First-principles data

* reactant complex of the gas-phase oxidative addition CoCp(CO) + N2H4 → Co(NH2)2Cp(CO), triplet electronic state: PW6B95-D3(BJ)//ωB97X-D3(BJ) (remark: not checked against measurements) relative enthalpy ΔH at 298 K (isolated reactants taken as zero) -55.7 kJ/mol
* wurtzite aluminum nitride, S replacing N (SN), lowest-energy configuration for each charge state: HSE (remark: not checked against measurements) change in defect formation energy at -1.5% volumetric strain under hydrostatic deformation, charge state +1, Fermi level at the VBM 244 meV, change in defect formation energy at +1.5% volumetric strain under hydrostatic deformation, charge state +1, Fermi level at the VBM -238 meV, E_form(ε_biax = -2%) − E_form(ε_biax = 0), (001) plane, q = +1, E_F = E_V 311 meV, E_form(ε_biax = +2%) − E_form(ε_biax = 0), (001) plane, q = +1, E_F = E_V -292 meV, formation energy at -1% strain under [100] uniaxial stress relative to the unstrained crystal, charge state +1, energetically most favourable orientation, Fermi level at the valence band maximum 48 meV, formation energy at +1% strain under [100] uniaxial stress relative to the unstrained crystal, charge state +1, energetically most favourable orientation, Fermi level at the valence band maximum -51 meV
* 3C-SiC (F-43m) containing 1.8×10²¹ cm⁻³ of substitutional Te_Si (3.7% of the Si sublattice), neutral dopants in a periodic supercell, lattice constants fixed at the undoped r2SCAN values, -43m site symmetry, without SOC: TASK on r²SCAN geometries (remark: the same calculation in HSE06 missed its lab check; another form is close in energy, and other methods may prefer it) m*_opt (electrons) 0.431 mₑ, unscreened plasma energy ħω_p 3.39 eV
* gas-phase reaction GaH2(OH) → GaH(OH) + H: a collision-limit estimate on r²SCAN-D4//PBE0-D3(BJ) (remark: not checked against measurements) log₁₀ of the upper-bound high-pressure-limit rate coefficient in s⁻¹ at 200 °C -18.5, log₁₀ of the upper-bound high-pressure-limit rate coefficient in s⁻¹ at 300 °C -12.4, log₁₀ of the upper-bound high-pressure-limit rate coefficient in s⁻¹ at 400 °C -8.0